{"formula": "InSbO4", "sg": "P21/c", "xc": "PBEsol", "highest zone-centre vibration of the computed cell [cm⁻¹]": 736.2}
{"formula": "tetragonal ordered Mg₀.₅Cd₀.₅Se", "sg": "I4̄2d", "xc": "MACE-MPA-0 (machine-learned potential)", "highest zone-centre vibration of the computed cell [cm⁻¹]": 255.1}
{"formula": "tetragonal Be₂RaAs₂", "sg": "I4/mmm", "xc": "HSE06", "highest zone-centre vibration of the computed cell [cm⁻¹]": 520.0}
{"formula": "monoclinic Ac₂LaNa₃Te₆", "sg": "C2/m", "xc": "r²SCAN+D3(BJ)", "highest zone-centre vibration of the computed cell [cm⁻¹]": 151.0}